Simulation summary

formula; symmetry; case; functional; Seebeck coefficient at 300 K (doping 1e+18 per cm³) [μV/K]; Seebeck coefficient at 300 K (doping 1e+19 per cm³) [μV/K]; Seebeck coefficient at 300 K (doping 1e+20 per cm³) [μV/K]; Seebeck coefficient at 300 K (doping 1e+21 per cm³) [μV/K]
monoclinic Sb2OSeS; C2/m; negative charge carriers (e⁻); HSE06+SOC; -473; -282; -121; -17